Simulation summary

[r2SCAN] Mg2ZnTeO6 in No. 1: electron effective mass = 0.38 m₀